ωB97M-V//r²SCAN+rVV10 predicts that a full inhibitor layer of methoxytrimethylsilane (bound by SiMe3(OMe) + H* → SiC3H9* + CH4O) on a-HfO2 slab with 6.7 surface OH per nm² (2.5 molecules per nm² in a 1.19 nm² surface cell) (remark: r2SCAN+rVV10 missed its lab check on layers' densities and losses; one patch of a glass that a learned potential made) has a mean energy of reaction per molecule of -0.42 eV and a reaction energy for re-adsorption of the most weakly bound molecule of -0.28 eV.

r²SCAN+rVV10 predicts that a full inhibitor layer of butanoic acid (bound by nPrCOOH → C4H7O2* + ½ H2) on clean Cu(111) surface (6.1 molecules per nm² in a 1.48 nm² surface cell) (remark: this method missed its lab check on layers' densities and losses) has a mean energy of reaction per molecule of -0.99 eV and a reaction energy for re-adsorption of the most weakly bound molecule of -0.97 eV.

optB88-vdW//r²SCAN+rVV10 predicts that a full inhibitor layer of (dimethylamino)dimethyl(octyl)silane (bound by SiMe2(nOct)(NMe2) → SiC11H26N* + CH3*) on bare W(110) (1.48 nm² cell, 1.3 molecules per nm²) (remark: r2SCAN+rVV10 missed its lab check on layers' densities and losses; this form may be reached only by further steps) has a mean energy of reaction per molecule of -2.83 eV and a reaction energy for re-adsorption of the most weakly bound molecule of -2.57 eV.

optB88-vdW//r²SCAN+rVV10 gives a full inhibitor layer of 3-hexyne (bound by hexyne + H* → C6H11*) on amorphous TiO2 with 4.1 OH per nm² (1.46 nm² cell, 2.7 molecules per nm²) (remark: r2SCAN+rVV10 missed its lab check on layers' densities and losses; one patch of a glass that a learned potential made; sensitive to the site) a mean energy of reaction per molecule of -1.86 eV and a reaction energy for re-adsorption of the most weakly bound molecule of -1.74 eV.

ωB97M-V//r²SCAN+rVV10 gives a full inhibitor layer of trimethoxy(propyl)silane (bound by Si(nPr)(OMe)3 + H* → SiC5H13O2* + CH4O) on a-Ta2O5 slab with 4.7 surface OH per nm² (1.6 molecules per nm² in a 1.27 nm² surface cell) (remark: r2SCAN+rVV10 missed its lab check on layers' densities and losses; one patch of a glass that a learned potential made; the slab has a lower form) a mean energy of reaction per molecule of -1.23 eV and a reaction energy for re-adsorption of the most weakly bound molecule of -1.11 eV.

rev-vdW-DF2//r²SCAN+rVV10 predicts that a full inhibitor layer of CF3COOH (bound by CF3COOH → C2OF3* + O* + ½ H2) on clean Mo(110) surface (3.9 molecules per nm² in a 1.54 nm² surface cell) (remark: r2SCAN+rVV10 missed its lab check on layers' densities and losses; the first product reacted further) has a mean energy of reaction per molecule of -3.49 eV and a reaction energy for re-adsorption of the most weakly bound molecule of -2.40 eV.

r²SCAN+rVV10 predicts that a full inhibitor layer of (dimethylamino)trimethylsilane (bound by SiMe3(NMe2) + H* → SiC3H9* + C2H7N) on Mo native oxide, modeled as a-MoO3 with 4.1 OH/nm² (2.7 molecules per nm² in a 1.46 nm² surface cell) (remark: this method missed its lab check on layers' densities and losses; one patch of a glass that a learned potential made) has a mean energy of reaction per molecule of -0.91 eV and a reaction energy for re-adsorption of the most weakly bound molecule of -0.70 eV.

RPBE//r²SCAN+rVV10 predicts that a full inhibitor layer of isopropanol (bound by iPrOH → C3H7O* + ½ H2) on clean Ru(0001) surface (3.8 molecules per nm² in a 1.57 nm² surface cell) (remark: r2SCAN+rVV10 missed its lab check on layers' densities and losses) has a mean energy of reaction per molecule of 0.26 eV and a reaction energy for re-adsorption of the most weakly bound molecule of 0.71 eV.

optB88-vdW//r²SCAN+rVV10 predicts that a full inhibitor layer of phenol (bound by phenol + OH* → C6H5O* + H2O) on a-Al2O3 slab with 7.2 surface OH per nm² (3.6 molecules per nm² in a 1.11 nm² surface cell) (remark: r2SCAN+rVV10 missed its lab check on layers' densities and losses; one patch of a glass that a learned potential made; the slab has a lower form) has a mean energy of reaction per molecule of -0.51 eV and a reaction energy for re-adsorption of the most weakly bound molecule of -0.49 eV.

r²SCAN+rVV10 gives a full inhibitor layer of HCOOH (bound by HCOOH → CHO2* + ½ H2) on bare TiN(100) (1.78 nm² cell, 5.6 molecules per nm²) (remark: this method missed its lab check on layers' densities and losses; its electronic state is in doubt) a mean energy of reaction per molecule of -2.49 eV and a reaction energy for re-adsorption of the most weakly bound molecule of -2.40 eV.

optB88-vdW//r²SCAN+rVV10 predicts that a full inhibitor layer of acetic acid (bound by AcOH + H* → C2H3O2* + H2) on Si(100)-(2×1), with one H on each dimer atom (1.18 nm² cell, 6.8 molecules per nm²) (remark: r2SCAN+rVV10 missed its lab check on layers' densities and losses; this layer may not form) has a mean energy of reaction per molecule of -0.88 eV and a reaction energy for re-adsorption of the most weakly bound molecule of -0.89 eV.

HSE06-D3(BJ)//r²SCAN+rVV10 predicts that a full inhibitor layer of methanesulfonic acid (bound by MeSO3H + OH* → CH3SO3* + H2O) on a-SiO2 slab with 4.1 surface OH per nm² (3.4 molecules per nm² in a 1.45 nm² surface cell) (remark: r2SCAN+rVV10 missed its lab check on layers' densities and losses; one patch of a glass that a learned potential made; the slab has a lower form) has a mean energy of reaction per molecule of -0.26 eV and a reaction energy for re-adsorption of the most weakly bound molecule of -0.17 eV.

rev-vdW-DF2//r²SCAN+rVV10 predicts that a full inhibitor layer of chlorotrimethylsilane (bound by SiMe3Cl + H* → SiC3H9* + HCl) on a-Si3N4 slab terminated by NH2 (4.3 nm⁻²) and NH (4.3 nm⁻²) (2.6 molecules per nm² in a 1.16 nm² surface cell) (remark: r2SCAN+rVV10 missed its lab check on layers' densities and losses; one patch of a glass that a learned potential made; the full layer is unfavourable at 200 °C and 100 Pa; the slab has a lower form; this layer may not form) has a mean energy of reaction per molecule of 0.32 eV and a reaction energy for re-adsorption of the most weakly bound molecule of 0.63 eV.

rev-vdW-DF2//r²SCAN+rVV10 gives a full inhibitor layer of butanethiol (bound by BuSH → C4H9S* + H*) on bare (100) face of TiC (2.5 molecules per nm² in a 1.21 nm² surface cell) (remark: r2SCAN+rVV10 missed its lab check on layers' densities and losses) a mean energy of reaction per molecule of -1.31 eV and a reaction energy for re-adsorption of the most weakly bound molecule of -1.13 eV.